rutile TiO2, substitutional Cu on the Ti site, charge +2, spin 5/2, about C1 symmetry, nucleus: O with 3 Ti at 1.91 to 2.03 Å, 3.51 Å from the atom with the most spin, mean of 2 alike by HSE (remark: a lower, rearranged state exists) -> ¹⁷O HFC principal value A_ii (lowest in magnitude) 0.25 MHz, ¹⁷O principal hyperfine coupling constant (middle by magnitude) -0.56 MHz, largest-magnitude principal value of the ¹⁷O hyperfine tensor -2.88 MHz, core-polarization contribution to the ¹⁷O isotropic hyperfine coupling constant 0.94 MHz
amorphous mixed oxide of indium, gallium and zinc in the atomic proportions 4:2:3, In atom (bonded to 7 O; 3.69 Å from the defect) at an O vacancy holding one H (charge +1; as H on metal; the missing O was bonded to 2 In and 2 Zn; nearest metals Zn at 1.8 Å, Zn at 1.9 Å, In at 2.0 Å, In at 2.6 Å and In at 3.7 Å) by HSE06 on r2SCAN geometries (remark: such values missed their lab check, which had only other elements; a learned potential made the glass) -> ¹¹⁵In NMR quadrupolar coupling parameter C_Q -148 MHz